First-principles data

Task: estimate the DFT (PBEsol) result for a gold atom occupying a phosphorus lattice site (AuP) in AgCu2PS4 (Pmn21, #31) (1 of 4 replaced).
Answer: substitution energy 2.63 eV

Q: What does HSE06 hybrid DFT give for a (010) film of PtNi2 (about 11 Å thick, with Co for the outermost Ni)?
A: The density of states within about 0.2 eV of the Fermi level is 0.277 states/eV per atom, the spin polarisation near the Fermi level is -43.01 % and the largest spin moment on one atom is 2.267 μB.

Q: What does PET-OMAD-S (machine-learned potential) give for Ir4CuAlGa2 (Amm2, #38)?
A: The volume is 13.3 Å³ per atom.

Task: estimate the DFT (PBEsol) result for a neutral silicon-site vacancy (VSi) in Hf4NiSi (I422, #97) (cell size N_atoms = 24).
Answer: density of states within about 0.4 eV of the Fermi level 1.099 states/eV per atom

Q: What does PBEsol+D3 give for Ag2ZnSnS4 (Pmc21, #26) (remark: doubtful: the gap is so narrow that the bands may be inverted)?
A: The mean electron effective mass is 0.09 electron masses.

Q: What does SevenNet-0 (machine-learned potential) give for Mg3RhPt2(10-10) (P-3m1, #164) (slab thickness = 11.4 Å)?
A: The surface energy is 1.56 J/m².

Q: What does HSE06 hybrid DFT give for V2WSi2(100) (P4/mbm, #127) (slab thickness = 12.9 Å) (remark: doubtful: it includes the strain energy of another functional's geometry)?
A: The surface energy is 2.58 J/m².

Task: estimate the DFT-LDA result for Pd2B(001) (Pnnm, #58) (slab thickness = 4.7 Å).
Answer: density of states within about 0.2 eV of the Fermi level 0.456 states/eV per atom

Task: estimate the HSE06 hybrid DFT result for LaOBr(100) (P4/nmm, #129) (slab thickness = 12.3 Å).
Answer: electron affinity 1.42 eV

Q: What does HSE06 hybrid DFT give for Fe4Sb4SeS3 (P1, #1)?
A: The volume is 16.5 Å³ per atom.

Task: estimate the rVV10 result for a 2D slab of Pd2GeO6 (C2/m, #12) (thickness of 2 layers).
Answer: ionization potential 8.04 eV

Task: estimate the HSE06 hybrid DFT result for neutral antisite nitrogen on the molybdenum sublattice (NMo) in HfMoN2 (P-6m2, #187) (vs. pure elements, 32 atoms/cell) (remark: doubtful: it includes the strain energy of another functional's geometry).
Answer: formation energy 0.78 eV